Computed values

Formula  Case  Theory  Remark  Result
O-vacancy defect with 2 added H near the interface of amorphous HfO2 on amorphous SiO2, model 2  0.3 Å into the a-HfO2 from interface 1  r2SCAN  one site in one model; its depth differs with its charge; this method missed its lab check  d(O-H), q = +2 0.970 angstrom; harmonic-approximation O-H stretch wavenumber ν̃ at q = +2 3611 cm-1; anharmonic O-H stretch wavenumber, charge state +2 3377 cm-1; harmonic O–deuterium stretch wavenumber, q = +2 2629 cm-1; O-D local vibrational mode (LVM) frequency with anharmonic correction, charge state +2 2505 cm-1
Al on Ga's site with added H near the interface of amorphous Al2O3 on β-Ga2O3(-201)  2.3 Å into the β-Ga2O3 from interface 1  r2SCAN  one site in one model; its depth differs with its charge; this method missed its lab check  d(O-H), q = +1 1.050 angstrom; harmonic-approximation O-H stretch wavenumber ν̃ at q = +1 2185 cm-1; anharmonic O-H stretch wavenumber, charge state +1 1513 cm-1; harmonic O–deuterium stretch wavenumber, q = +1 1591 cm-1; O-D local vibrational mode (LVM) frequency with anharmonic correction, charge state +1 1186 cm-1
boron substituting for carbon with added hydrogen close to the interface of SiO2 with the (0001) and (000-1) faces of 4H-SiC  1.3 Å deep in 4H-SiC, interface 1, Si-face (0001) 4H-SiC/SiO2  r2SCAN  one site in one model; its depth differs with its charge; this method missed its lab check  d(O-H), q = 0 1.007 angstrom; harmonic-approximation O-H stretch wavenumber ν̃ at q = 0 2922 cm-1; anharmonic O-H stretch wavenumber, charge state 0 2460 cm-1; harmonic O–deuterium stretch wavenumber, q = 0 2128 cm-1; O-D local vibrational mode (LVM) frequency with anharmonic correction, charge state 0 1893 cm-1
V_O carrying 2 extra H atoms near the HfO2/Si(001) heterointerface  located 6.5 Å into the amorphous HfO2 film from interface 1, the upper (001) silicon surface  r2SCAN  one site in one model; this method missed its lab check  d(O-H), q = +2 0.981 angstrom; harmonic-approximation O-H stretch wavenumber ν̃ at q = +2 3456 cm-1; anharmonic O-H stretch wavenumber, charge state +2 3201 cm-1; harmonic O–deuterium stretch wavenumber, q = +2 2516 cm-1; O-D local vibrational mode (LVM) frequency with anharmonic correction, charge state +2 2382 cm-1
Sn on Ga's site with added H near the interface of amorphous SiO2 on β-Ga2O3(-201)  2.6 Å inside β-phase Ga2O3 from interface #1  r2SCAN  one site in one model; this method missed its lab check  d(O-H), q = +2 1.006 angstrom; harmonic-approximation O-H stretch wavenumber ν̃ at q = +2 2932 cm-1; anharmonic O-H stretch wavenumber, charge state +2 2493 cm-1; harmonic O–deuterium stretch wavenumber, q = +2 2135 cm-1; O-D local vibrational mode (LVM) frequency with anharmonic correction, charge state +2 1910 cm-1
near-interfacial V_O defect containing 2 added H atoms, a-La2O3 on a-SiO2  1.8 Å into the a-La2O3 from interface 1  r2SCAN  one site in one model; the passivant doesn't stay bonded at the defect; the defect moves or rebonds away from this site; its depth differs with its charge; this method missed its lab check  d(O-H), q = +4 0.970 angstrom; harmonic-approximation O-H stretch wavenumber ν̃ at q = +4 3684 cm-1; anharmonic O-H stretch wavenumber, charge state +4 3503 cm-1; harmonic O–deuterium stretch wavenumber, q = +4 2682 cm-1; O-D local vibrational mode (LVM) frequency with anharmonic correction, charge state +4 2586 cm-1
(V_O + H) near the interface of polar-oriented GaN with overlying SiO2  depth 5.8 Å in a-SiO2 from interface 1 with the Ga face (0001) of GaN  r2SCAN  one site in one model; the passivant doesn't stay bonded at the defect; the defect moves or rebonds away from this site; this method missed its lab check  d(O-H), q = +3 0.973 angstrom; harmonic-approximation O-H stretch wavenumber ν̃ at q = +3 3666 cm-1; anharmonic O-H stretch wavenumber, charge state +3 3492 cm-1; harmonic O–deuterium stretch wavenumber, q = +3 2669 cm-1; O-D local vibrational mode (LVM) frequency with anharmonic correction, charge state +3 2576 cm-1
Si dangling bond with N, N, O back bonds plus an extra OH, near the interface of Si2N2O and Si(001)  3.4 Å into the a-Si2N2O from interface 2  r2SCAN  one site in one model; the passivant also bonds to other atoms; this method missed its lab check  d(O-H), q = 0 0.967 angstrom; harmonic-approximation O-H stretch wavenumber ν̃ at q = 0 3711 cm-1; anharmonic O-H stretch wavenumber, charge state 0 3522 cm-1; harmonic O–deuterium stretch wavenumber, q = 0 2701 cm-1; O-D local vibrational mode (LVM) frequency with anharmonic correction, charge state 0 2601 cm-1